Simulation summary

| Crystal | Symmetry | Case | Theory | Remark | Result |
|---|---|---|---|---|---|
| (2×1)-reconstructed Ge(100) surface with each dimer atom capped by one H | - | surface Ge atom (bonded to 3 Ge, and to Si of the adsorbate; 0.1 Å above the adsorbate-free surface's top heavy atom) beside the adsorbed product of the step Ge-H* + SiH2(NEt2)2 → Ge-SiH2(NEt2)* + HNEt2, surface concentration Γ = 0.78 nm⁻² | r2SCAN ΔSCF on r2SCAN+rVV10 geometries | its lab check passed, but had no case like this; a 3p hole stands in for the 3d one; the product may have lower forms | BE(Ge 3d5/2) relative to E_vac of the surface prior to adsorption (single-line experimental calibration) 33.51 eV; germanium 3d5/2 core-electron binding energy shift (ΔCEBE) from the same level in the substrate -0.14 eV; initial-state component of the Ge 3d5/2 binding energy shift with respect to the substrate line -0.22 eV; final-state relaxation term in BE(Ge 3d5/2) − BE(substrate Ge 3d5/2) 0.08 eV |
| Ni3Si | Pm-3m, cubic | Ag impurity, chemical-potential range limited by precipitation of the pure elements or by vacancies forming spontaneously, without other compounds as competing phases | optB86b-vdW on r2SCAN geometries | not checked against measurements | Ni-rich equilibrium activation enthalpy of interstitial diffusion, with its most stable site as the zero of energy 4.82 eV; Si-rich equilibrium activation enthalpy of interstitial diffusion, with its most stable site as the zero of energy 5.10 eV |
| hexagonal La2O3 | P-3m1, trigonal | point defect Fe_La, charge +1, spin 3, about Cs symmetry, nucleus: Fe with 4 O at 1.90 to 1.92 Å, part of the defect and with the most spin | DD-PBE0 on HSE06 geometries | transition-metal guests' couplings missed their lab check; the orbital term is left out, and may be large | A_iso(⁵⁷Fe) -13.6 MHz; ⁵⁷Fe dipolar hyperfine parameter A_dip (A∥ = A_iso + 2A_dip) -0.01 MHz |
| quartz (SiO2) | P3221, trigonal | Vac_O–Vac_O center, spin state with total moment 1 μB for defect charge +1 and 0 μB for defect charge 0, metastable form of the defect at charge +1 | DFT (r2SCAN) | one charge is never the lowest (negative U); the carrier changes its orbital on the way; such barriers missed their lab check, and real ones can be far lower | classical electron capture barrier at charge +1 from the configuration coordinate diagram 1.71 eV |
| RuCp2 adsorbed on β-Si3N4(10-10) with 4.5 NH2 and 4.5 NH per nm² | - | molecularly adsorbed at 0.76 per nm² | rev-vdW-DF2//r2SCAN+rVV10 | not checked against measurements | binding energy to the surface (negative if bound) -0.73 eV |
| gas-phase ligand-exchange reaction Hf(CH3O)(CH3)3 + Al(CH3)3 → Hf(CH3)4 + Al(CH3O)(CH3)2 | - | - | collision-limit rate theory on CCSD(T)//ωB97X-D3(BJ) | not checked against measurements; no saddle was found, and the real rate may be far lower | log10 k∞ at 100 °C (upper limit, k∞ in cm³ molecule⁻¹ s⁻¹) -17.9; log10 k∞ at 200 °C (upper limit, k∞ in cm³ molecule⁻¹ s⁻¹) -16.1; log10 k∞ at 300 °C (upper limit, k∞ in cm³ molecule⁻¹ s⁻¹) -14.9; log10 k∞ at 400 °C (upper limit, k∞ in cm³ molecule⁻¹ s⁻¹) -14.0 |
| reaction Mo(acac)* + O* → Mo* + CH3C(O)2CHC(CH3)O* on Mo(111) | - | acac: acetylacetonate | optB88-vdW//rev-vdW-DF2 | this method puts whole depositions too far uphill | surface reaction energy ΔE, each adsorbate in its own cell 0.59 eV |
| thermal ALD of WSi2 on Si-terminated tetragonal WSi2(112) from WOCl4, then SiCl4, then H2 | - | doses: 10 Pa for 2 s then 100 Pa for 10 s then 100 Pa for 10 s, with 5 s purges | a mean-field microkinetic model on r2SCAN+rVV10//rev-vdW-DF2 (worse than guessing on published processes) | this model missed its lab check; some by-products' volatility is assumed; saturation is unsure, as dense layers rebuild the surface; no growth of WSi2, with solid SiO2 favoured; that may be false, as this functional puts deposition too far uphill | net Si deposition per ALD cycle at 100 °C 0.00 atoms/nm²; net W deposition per ALD cycle at 100 °C 0.00 atoms/nm²; net Si deposition per ALD cycle at 200 °C -0.0052 atoms/nm²; net W deposition per ALD cycle at 200 °C 0.00 atoms/nm² |
| short-circuited TaN(111)/Hf0.5Zr0.5O2(001)/TaN(111) capacitor with a polar Pca2_1 film and Ta-terminated electrodes | - | 8 cation planes, ordered alloy model, TaN in the rock-salt structure strained to fit the film, abrupt interfaces with a single polar domain, P counted from cubic fluorite, 1/2 O taken out for each outermost cation at the top interface, polarized away from the top interface | PBEsol with a finer k-mesh on r2SCAN+rVV10 geometries | not checked against measurements; an electrode reconstructed; an electrode reconstructed in the reference capacitor; includes any change in the interface's reconstruction | energy relative to the stoichiometric interface (O2 reference at 0 K, uncorrected) 4.88 eV per O removed |
| dissociation SiHCl3* → SiCl3* + H* on the mixed Ru/Si-terminated RuSi(110) surface (CsCl structure) precovered with 16.5 Ru atoms per nm² | - | supercell area of 0.97 nm² | harmonic transition-state theory on optB88-vdW//rev-vdW-DF2 | the same calculation in rev-vdW-DF2 missed its lab check on clean surfaces' barriers; the program warned about an electronic state; an adsorbed state may be short-lived; it may split as it lands; the saddle is mainly another motion than the bond's breaking; may be too fast, as any rise to the separated fragments isn't counted | lg(k_fwd/s⁻¹) at 200 °C 11.1; lg(k_fwd/s⁻¹) at 300 °C 11.4; lg(k_fwd/s⁻¹) at 400 °C 11.5 |
| interstitial C near the interface between nitrided SiO2 and the (11-20) face of 4H-SiC | - | 0.9 Å into 4H-SiC from interface 2, bonded to 1 C + 2 Si at charge +2 and to 4 Si at charge -2 | HISS | one site in one model; the defect moves or rebonds away from this site; the same calculation in HSE06 missed its lab check | (+1/0) charge transition level above the VBM of 4H-SiC 1.38 eV |
| first transition state in the aqueous cleavage of the Zr-O bond of Zr(OSiH3)2(OH)-OSiH3 (a cluster model of a silicate of Zr) by F⁻ | - | 3 further explicit waters, etchant at 1 mol/L, a path on which the metal first binds the new group; at this point: Zr-F forms | ωB97M-V/SMD//B3LYP-D4 | - | Zr-O WBO (bond to leaving group) 0.78; partial charge on the central Zr from IAO population analysis 1.68 e; IAO charge q(O) of the leaving atom -0.94 e; WBI(Zr–F, forming) 0.18 |
| monoclinic HfO2 | P21/c | Tc on Hf's site, charge -1, spin 1, about C1 symmetry, nucleus: O with 1 Tc at 2.00 Å and 2 Hf at 2.04 to 2.07 Å, 2.0 Å from the atom with the most spin | hybrid DFT (HSE06) | - | ¹⁷O isotropic hyperfine coupling constant -1.20 MHz; ¹⁷O anisotropic hfi parameter (A∥ − a)/2 -3.35 MHz; eQV_zz/h at the ¹⁷O nucleus -2.34 MHz; electric field gradient asymmetry parameter 0.66; spin density integrated over the atom's Voronoi cell 0.064 electrons; p-orbital spin population in the atom's PAW sphere 0.028 electrons |
| loss of one H atom from adsorbed Rh(CH2CHCH2)3 to the Rh(100) surface, leaving Rh(CH2CHCH2)2(CH2CHCH)* and H* | - | - | harmonic transition-state theory on RPBE//rev-vdW-DF2 | it probably has a faster way to split | log10 of the probability of reaction per surface impingement from the gas at 300 °C 0.0 |
| the aqueous cleavage of the Si-Sb bond of Si(OH)3-SbH2 (a cluster model of antimony-doped silicon) by HF2⁻ | - | 3 further explicit waters, etchant at 1 mol/L, associative path | PBE0-D3(BJ)/SMD//B3LYP-D4 | this method missed its lab check; in ωB97M-V/SMD it lies below a neighboring minimum, so is no barrier from that side | Gibbs free energy of TS2 (Si–Sb bond cleavage) relative to the separated reactants at 25 °C 28.7 kJ mol⁻¹ |
| Si vacancy near the interface of pseudomorphic Si0.5Ge0.5 on Si(001) | - | d = 7.5 Å into Si from interface 1, 4 bonded Si neighbours | TASK | one site in one model; the same calculation in HSE06 missed its lab check | E(0/-1) − EV, with EV of Si0.5Ge0.5 0.13 eV; E(-1/-2) − EV, with EV of Si0.5Ge0.5 0.18 eV |